{"formula": "monoclinic Al3Te2S", "sg": "Cm", "xc": "HSEsol", "heat of formation [eV per atom]": -0.6}
{"formula": "monoclinic InCd2MgLiS5", "sg": "Pm", "xc": "r²SCAN+rVV10", "elastic shear modulus [GPa]": 14, "tensile modulus [GPa]": 38}